compound  symmetry  system  method  remark  result
the reaction CH3CH(CH3)OH* → CH3CH(CH3)O* + H* on Mo(110) precovered with 8.0 Cl per nm²  -  1.12 nm² cell  harmonic transition-state theory on r2SCAN+rVV10//rev-vdW-DF2  the same calculation in rev-vdW-DF2 missed its lab check on clean surfaces' barriers; the layer rearranges into a higher form than its reference, and a lower one may exist; may be too fast, as any rise to the separated fragments isn't counted  log10(k_1/s⁻¹), forward step, T = 200 °C 8.3; log10(k_1/s⁻¹), forward step, T = 300 °C 9.1; log10(k_1/s⁻¹), forward step, T = 400 °C 9.7
β-Ga2O3  C2/m  Zn on Ga's site next to Zr on Ga's site, charge +1, spin 1/2, on the Ga site with 4 O at a mean 1.84 Å and the Ga site with 6 O at a mean 2.00 Å, about C1 symmetry, nucleus: O with 2 Ga at 1.90 to 2.02 Å and 1 Zn at 1.98 Å, with the most spin  DD-PBE0 on HSE06 geometries  -  isotropic part of the ¹⁷O hyperfine tensor -73.7 MHz; anisotropic ¹⁷O hyperfine coupling constant b (A∥ = a + 2b) -111 MHz; electric quadrupole interaction constant eQV_zz/h of O-17 -9.60 MHz; N↑ − N↓ in the atom's Voronoi cell 0.707 electrons